Computed values

We ran MS-PBEl on MoPO5 [C2/c] (at 4 GPa) and found that its computed band gap is 0.0 eV.